bare c-TaN(100) (distorted), reaction [C5H4N]* + MoCl5 → Cl* + [C5H4N]MoCl4* at a full inhibitor layer of pyridine (bound by pyridine → C5H4N* + ½ H2; 5.2 per nm²), slab cell with a surface area of 1.54 nm²
functional: r²SCAN+rVV10
remark: not checked against measurements; a structure isn't fully relaxed; from a constrained structure, not a true saddle; the adsorbed precursor is ionized, so this holds only at about one per cell; the ideal slab's distortion is peculiar to this cell; the reference layer relaxed to a lower form
activation energy E_a referenced to the adsorbed state: 4.95 eV